With RPBE, we obtain for a single Ru adatom at an A step (with a square microfacet), with Sb in every third site of its edge, of Ru(0001) (remark: the same calculation in r2SCAN+rVV10 missed its lab check on barriers; the adatom is metastable, as it's lower once it enters or rearranges the surface; functionals disagree on its spin; the added element's arrangement is assumed) a downhill exchange barrier at the step, from the upper edge of 0.448 eV and an ES barrier for descent by exchange, E_saddle(step) − E_saddle(terrace) of 0.023 eV.